DFT results

When Pt4HgS5 (C2/c, monoclinic) is calculated with r²SCAN+rVV10, the net spin moment is 0.00 Bohr magnetons per atom. We ran r²SCAN+D4 on AsPS3 (C2) and found that its net spin moment is 0.00 Bohr magnetons per atom. When CuMgAs (P4/nmm, tetragonal) is calculated with HSE06 hybrid DFT, the net spin moment is 0.00 Bohr magnetons per atom. We ran r²SCAN+rVV10 on SrPt2As2 (I4/mmm) and found that its net spin moment is 0.00 Bohr magnetons per atom. We ran r2SCAN meta-GGA on Ag3O (R-3) and found that its net spin moment is 0.00 Bohr magnetons per atom. We ran r²SCAN+rVV10 on YTl2LiCl6 (Fm-3m, cubic) and found that its net spin moment is 0.00 Bohr magnetons per atom. We ran r2SCAN meta-GGA on Y2MgTe2Br4 (C2/m) and found that its net spin moment is 0.00 Bohr magnetons per atom. We ran r2SCAN meta-GGA on Ni2La (Cmmm, orthorhombic) (remark: the magnetic order is undecided) and found that its net spin moment is 0.00 Bohr magnetons per atom. We ran rev-vdW-DF2 on SnICl (Pmn21, orthorhombic) and found that its net spin moment is 0.00 Bohr magnetons per atom. We ran r2SCAN meta-GGA on ZnHf7 (Fmm2, orthorhombic) and found that its net spin moment is 0.00 Bohr magnetons per atom. We ran r2SCAN meta-GGA on Ta3Ba2KO10 (Amm2, orthorhombic) and found that its net spin moment is 0.00 Bohr magnetons per atom. We ran r²SCAN+rVV10 on Ga2Ca2O2Se3 (P-3m1, trigonal) and found that its net spin moment is 0.00 Bohr magnetons per atom. When Cd2Mg3N (P-3m1, trigonal) is calculated with r2SCAN meta-GGA, the net spin moment is 0.00 Bohr magnetons per atom. We ran r2SCAN meta-GGA on Au4La (I4/mmm, tetragonal) and found that its net spin moment is 0.00 Bohr magnetons per atom. When La6Ge2I5Br2 (C2/m, monoclinic) is calculated with r²SCAN+rVV10, the net spin moment is 0.00 Bohr magnetons per atom. When Rh3LuH4 (Pm-3m, cubic) is calculated with DFT (PBE), the net spin moment is 0.00 Bohr magnetons per atom. When Pd5La (P6/mmm, hexagonal) is calculated with r2SCAN meta-GGA, the net spin moment is 0.00 Bohr magnetons per atom. We ran r2SCAN meta-GGA on PtNa2H2 (Fdd2, orthorhombic) and found that its net spin moment is 0.00 Bohr magnetons per atom. When Pt3NaB2 (P6/mmm, hexagonal) is calculated with r2SCAN meta-GGA, the net spin moment is 0.00 Bohr magnetons per atom. When Hg4Ca3Po (P-3m1, trigonal) is calculated with r2SCAN meta-GGA, the net spin moment is 0.00 Bohr magnetons per atom. We ran r²SCAN+rVV10 on AgPbCl3 (R3c) and found that its net spin moment is 0.00 Bohr magnetons per atom. When ZnB2Se4 (I-4, tetragonal) is calculated with r2SCAN meta-GGA, the net spin moment is 0.00 Bohr magnetons per atom. When ZrTiO4 (I-4m2) is calculated with r2SCAN meta-GGA, the net spin moment is 0.00 Bohr magnetons per atom. When NaSbO2 (C2/m) is calculated with r2SCAN meta-GGA, the net spin moment is 0.00 Bohr magnetons per atom. When CoMg2H6 (Fm-3m, cubic) is calculated with DFT (PBE), the net spin moment is 0.00 Bohr magnetons per atom. When Pt3Nb5 (Fmmm, orthorhombic) is calculated with r2SCAN meta-GGA, the net spin moment is 0.00 Bohr magnetons per atom. When NiAgKF6 (F-43m, cubic) is calculated with r²SCAN+U, the net spin moment is 0.00 Bohr magnetons per atom. When CoZr2 (I4/mcm, tetragonal) is calculated with r²SCAN+rVV10, the net spin moment is 0.00 Bohr magnetons per atom. When Ti20Al12N13 (P3m1) is calculated with r2SCAN meta-GGA, the net spin moment is 0.00 Bohr magnetons per atom. We ran rev-vdW-DF2 on Y4O5S (P-3m1) and found that its net spin moment is 0.00 Bohr magnetons per atom. We ran r²SCAN+rVV10 on Bi2Yb (I4/mmm, tetragonal) (remark: the magnetic order is undecided) and found that its net spin moment is 0.00 Bohr magnetons per atom. We ran r2SCAN meta-GGA on K3SbO3 (P213, cubic) and found that its net spin moment is 0.00 Bohr magnetons per atom.